DFT results

the Co3FePd3 (010) surface [Imm2] (5.3 Å thick film) was studied in PBEsol, where its average nearest-neighbour interatomic distance equals 2.494 angstrom, its film thickness (nucleus to nucleus) equals 3.736 angstrom and its shortest nearest-neighbor distance equals 2.375 angstrom.